Computed values

Ca<sub>4</sub>Cs<sub>4</sub>AsPSb<sub>2</sub> (space group Aem2, #39), at 3 GPa
functional: DFT-r2SCAN
longest Cs–neighbour distance in the first coordination sphere: 4.600 angstrom
ΔV/V: -10.97 %

Li<sub>2</sub>NaCs<sub>2</sub>Br<sub>5</sub> (space group P1, #1), -1.5% uniaxial strain parallel to [100]
functional: DFT-PBEsol
longest Cs–neighbour distance in the first coordination sphere: 3.678 angstrom
average transverse strain: 0.510 %